hydroxylated β-Ga₂O₃(010) bearing 5.8 terminal and 5.8 bridging OH groups per nm², reaction O-H* + SiH3(NiPr2) → O-SiH3* + HNiPr2 (first ligand exchange), simulation cell of area 1.37 nm² by r2SCAN+rVV10 (remark: not checked against measurements) → reactant Ead (negative for exothermic adsorption) -0.84 eV, E(separated products) − E(separated reactants) at the best site found -0.81 eV
H-terminated Si(100)-(2×1) with one H per dimer atom, reaction Si-H* + Y(MeCp)3 → Si-Y(MeCp)2* + MeCpH (ligand exchange on a hydrogen-ended surface), simulation cell of area 1.18 nm² by rev-vdW-DF2//r2SCAN+rVV10 (remark: not checked against measurements) → reactant Ead (negative for exothermic adsorption) -0.64 eV, final-state energy with the by-product desorbed, referenced to the isolated reactants 0.73 eV, E(separated products) − E(separated reactants) at the best site found 0.34 eV, ΔE_rxn from separated reactants to products still adsorbed on the surface 0.33 eV, energy cost of releasing the product molecule from the surface into the gas phase 0.40 eV
α-cristobalite SiO2(101) with 4.9 single silanols per nm², reaction O-SiHCl2* + NH3 → O-SiCl2(NH2)* + H2 (co-reactant's ligand exchange; following O-H* + SiHCl3 → O-SiHCl2* + HCl; the grafted Si is bonded to one O of the surface), 1.63 nm² cell by HSE06-D3(BJ)//r2SCAN+rVV10 with a CCSD(T) cluster correction (remark: not checked against measurements) → reactant Ead (negative for exothermic adsorption) -0.63 eV, final-state energy with the by-product desorbed, referenced to the isolated reactants -0.70 eV, ΔE_rxn from separated reactants to products still adsorbed on the surface -0.80 eV, energy cost of releasing the product molecule from the surface into the gas phase 0.10 eV
β-Si3N4(0001) with 6.0 NH2 and 6.0 NH per nm², reaction N-Ta(NH2)2(NMe2)2* + NH3 → N-Ta(NH2)3(NMe2)* + HNMe2 (co-reactant's ligand exchange; following N-H* + Ta(NMe2)5 → N-Ta(NMe2)4* + HNMe2 and then N-Ta(NMe2)4* + NH3 → N-Ta(NH2)(NMe2)3* + HNMe2 and then N-Ta(NH2)(NMe2)3* + NH3 → N-Ta(NH2)2(NMe2)2* + HNMe2; the grafted Ta is bonded to one NH of the surface), 1.50 nm² cell by r2SCAN+rVV10 (remark: not checked against measurements) → reactant Ead (negative for exothermic adsorption) -0.45 eV, final-state energy with the by-product desorbed, referenced to the isolated reactants 0.05 eV, ΔE_rxn from separated reactants to products still adsorbed on the surface 0.11 eV
InP(100)-(2×2), ending in P dimers with one H each, etch step *PH + HCl(g) → Cl (on 2 In) + *PH-H (HCl splitting its H-Cl bond), 1.39 nm² cell by r2SCAN+rVV10 (remark: not checked against measurements) → binding energy of the reactant on the surface before reaction (negative if bound) -0.40 eV, ΔE_rxn (separated reactants → product) -1.05 eV
clean AlN(112̄0) slab, reaction B(C2H5)3(g) → B(C2H5)2* + C2H5* (dissociative adsorption; B(C2H5)2 goes to the N atom and C2H5 to the Al atom) at two bonded surface atoms (bare Al and bare N), simulation cell of area 1.07 nm² by RPBE//r2SCAN+rVV10 (remark: not checked against measurements) → reactant Ead (negative for exothermic adsorption) -0.23 eV, product energy relative to the isolated reactants -0.38 eV
adsorbate-free InAs(110), reaction Te(C2H5)2(g) → TeC2H5* + C2H5* (dissociative adsorption; TeC2H5 goes to the In atom and C2H5 to the As atom) at two bonded surface atoms (bare In and bare As), surface supercell of 1.57 nm² by r2SCAN+rVV10 (remark: not checked against measurements) → pre-reaction adsorption energy, negative when bound -1.37 eV, reaction energy ΔE, separated reactants → product -1.53 eV
4H-SiC(112̄0) slab with the remaining surface sites capped by H atoms, reaction GeH4(g) → GeH3* + H* (dissociative adsorption; GeH3 goes to the C atom and H to the Si atom) at two bonded surface atoms (bare Si and bare C), simulation cell of area 1.07 nm² by r2SCAN+rVV10 (remark: not checked against measurements) → reactant Ead (negative for exothermic adsorption) -0.42 eV, product energy relative to the isolated reactants -2.54 eV, reaction energy from infinitely separated reactants to the product, best site found -3.08 eV